Calculated properties

PbSe, freestanding sheet, under an in-plane biaxial strain of +2.4% / PET-OMAD-S (machine-learned potential) / strain energy E_s: 12.23 meV/atom / average in-plane stress (tensile positive): 1.629 N/m
SnSi3C4 (P-43m), -2.4% uniaxial strain along [111] / GFN1-xTB (tight binding) / strain energy E_s: 7.681 meV/atom / uniaxial stress σ (positive in tension): -8.813 GPa
ordered Sn0.6Si0.4 (No. 8), (001) plane strained biaxially by -2% / SevenNet-0 (machine-learned potential) / strain energy E_s: 4.454 meV/atom / mean in-plane stress (negative in compression): -1.189 GPa
Mo3Ag (No. 10), uniaxial [100] strain of +3% / EAM (force field) / strain energy E_s: 10.04 meV/atom / uniaxial stress σ (positive in tension): 6.508 GPa
BaSr2Ge3O9 (No. 123), +4.5% biaxial strain parallel to (110), zero out-of-plane strain / PET-OMAD-S (machine-learned potential) / strain energy E_s: 54.03 meV/atom / mean in-plane stress (negative in compression): 15.03 GPa
PdAuSn8 (No. 21), (001) plane strained biaxially by -1% / PBEsol (remark: doubtful) / strain energy E_s: 1.925 meV/atom
MgSiN2 (P3m1), +1.5% biaxial strain in the (0001) plane, other dimensions held / RPBE / strain energy E_s: 5.461 meV/atom / mean in-plane stress (negative in compression): 5.154 GPa
delafossite YCuO2 (No. 166), +1% strain along the [0001] axis, no transverse cell relaxation / SevenNet-0 (machine-learned potential) / strain energy E_s: 1.248 meV/atom / uniaxial stress σ (positive in tension): 2.527 GPa